Simulation summary

Calculations on AlInGa10P8As4 in Cm with SevenNet-0 (machine-learned potential) yield a Voigt–Reuss–Hill shear modulus of 29.30 GPa, a Hill Young's modulus E_H of 77.01 GPa, a largest normal-mode wavenumber at the simulation cell's Brillouin-zone center of 386.0 cm⁻¹, a ΔE_mix vs. P3m1 InGa₅P₄As₂ and P3m1 AlGa₅P₄As₂ of -2.131 meV per atom, a Voigt-Reuss-Hill Poisson ratio ν_VRH of 0.314 and a calculated Vickers hardness (empirical relation) of 4.425 GPa.